Crystal & Symmetry & System & Theory & Density of states within about 0.4 eV of the Fermi level [states/eV per atom] & Energy relative to the unstrained cell [meV/atom] & Uniaxial stress, positive in tension [GPa] \\
\hline
WTa$_{3}$Hf$_{2}$C$_{6}$ & C2 & uniaxial strain ε = -2% along [100] & DFT-PBE & 0.292 & 7.262 & -9.688 \\